r²SCAN + transition-state theory gives interstitial H in amorphous In-Si-Zn oxide (In:Si:Zn = 3:1:2) (145-atom sample no. 1) (remark: a learned potential made the glass; the activation energy is too high, to judge by measurements on In-Ga-Zn oxides) a defect diffusivity at 100 °C in charge state +1, as log10(D in cm²/s) of -19.3, a defect diffusivity at 200 °C in charge state +1, as log10(D in cm²/s) of -15.5, a defect diffusivity at 300 °C in charge state +1, as log10(D in cm²/s) of -13.1 and a defect diffusivity at 400 °C in charge state +1, as log10(D in cm²/s) of -11.4.